Task: estimate the WC result for Pt5Au (P4/mmm, no. 123) (at 5 GPa).
Answer: calculated band gap 0.0 eV

Q: What does PBEsol+D3 give for In3BN2P2 (P-4m2) (+0.75% biaxial strain in the (001) plane)?
A: The calculated band gap is 0.0 eV.

Q: What does hybrid DFT (HSE06) give for Cs2HgCl (Cmcm)?
A: The calculated band gap is 0.0 eV.

Task: estimate the hybrid DFT (HSE06) result for CsPdBr3 (C2/m, no. 12) (+4.5% biaxial strain in the (100) plane).
Answer: calculated band gap 2.6 eV

Q: What does MS0 give for Sc2SSe2 (Immm) (+3% biaxial strain in the (001) plane, other dimensions held)?
A: The calculated band gap is 1.3 eV.

Q: What does rev-vdW-DF2 give for KNa2BN2 (I4/mmm)?
A: The calculated band gap is 1.9 eV.

Q: What does DD-RSH-CAM give for YSH (P63/mmc)?
A: The calculated band gap is 3.0 eV.

Q: What does hybrid DFT (HSE06) give for Ga2AlP3 (C2221)?
A: The calculated band gap is 2.3 eV.

Q: What does r2SCAN+rVV10 give for BaFeSeO6 (P312) (on the lattice of BaFeTeO6) (remark: doubtful: a control may not isolate what it is meant to, or may not be quite as described)?
A: The calculated band gap is 0.9 eV.

Q: What does r2SCANh+SOC give for PbAg2SiSTe3 (Cm, no. 8)?
A: The calculated band gap is 1.1 eV.

Q: What does HISS give for Ge3C (P6_3mc, no. 186)?
A: The calculated band gap is 0.0 eV.

Q: What does hybrid DFT (HSE06) give for TlSbF4 (C2, no. 5) (on the lattice of TlAsF4)?
A: The calculated band gap is 4.9 eV.

Q: What does hybrid DFT (HSE06) give for 2H-YCuO2 (P63/mmc) (+1.6% biaxial strain in the (10-10) plane)?
A: The calculated band gap is 4.0 eV.
As measured, unstrained YCuO2 (phase not stated) has an optical gap of 3.5 eV.

Task: estimate the hybrid DFT (HSE06) result for Hf2BSe (R3m, no. 160).
Answer: calculated band gap 0.0 eV

Q: What does DFT (r2SCAN) give for Zn4Si (I4/m, no. 87) (on the lattice of Al4Si)?
A: The calculated band gap is 0.0 eV.

Q: What does r2SCAN+rVV10 give for La2O2Se (I4/mmm) (-1% biaxial strain in the (001) plane)?
A: The calculated band gap is 3.0 eV.